KAuO in I4/mmm, no. 139
functional: r²SCAN
mean atoms-in-molecules (AIM) charge on K: 0.83 e
mean atoms-in-molecules (AIM) charge on Au: 0.22 e
mean atoms-in-molecules (AIM) charge on O: -1.05 e

MnGeO4 in Cmmm
functional: r2SCAN+U
mean atoms-in-molecules (AIM) charge on Mn: 2.08 e
mean atoms-in-molecules (AIM) charge on Ge: 2.59 e
mean atoms-in-molecules (AIM) charge on O: -1.17 e

BaCu4TiO(PO4)4 in P4212, no. 90
functional: r2SCAN+U
mean atoms-in-molecules (AIM) charge on Ba: 1.74 e
mean atoms-in-molecules (AIM) charge on Cu: 1.30 e
mean atoms-in-molecules (AIM) charge on Ti: 2.37 e
mean atoms-in-molecules (AIM) charge on P: 3.88 e
mean atoms-in-molecules (AIM) charge on O: -1.46 e

ordered Hf0.5Ti0.5Au3 in C2/m, no. 12
functional: r²SCAN
mean atoms-in-molecules (AIM) charge on Hf: 1.95 e
mean atoms-in-molecules (AIM) charge on Ti: 1.57 e
mean atoms-in-molecules (AIM) charge on Au: -0.59 e

C18H15FN2O2 in P-1, no. 2
functional: r2SCAN+rVV10
mean atoms-in-molecules (AIM) charge on C: 0.19 e
mean atoms-in-molecules (AIM) charge on H: 0.07 e
mean atoms-in-molecules (AIM) charge on O: -1.19 e
mean atoms-in-molecules (AIM) charge on N: -0.75 e
mean atoms-in-molecules (AIM) charge on F: -0.70 e

NbRh6Pt2 in C2/m, no. 12
functional: r²SCAN
mean atoms-in-molecules (AIM) charge on Nb: 1.57 e
mean atoms-in-molecules (AIM) charge on Rh: -0.08 e
mean atoms-in-molecules (AIM) charge on Pt: -0.54 e

ZrAtBr3 in Cc
functional: r2SCAN+rVV10
mean atoms-in-molecules (AIM) charge on Zr: 2.13 e
mean atoms-in-molecules (AIM) charge on At: -0.36 e
mean atoms-in-molecules (AIM) charge on Br: -0.59 e

La8Ge5As in I-4, no. 82
functional: r²SCAN
mean atoms-in-molecules (AIM) charge on La: 1.39 e
mean atoms-in-molecules (AIM) charge on Ge: -1.87 e
mean atoms-in-molecules (AIM) charge on As: -1.77 e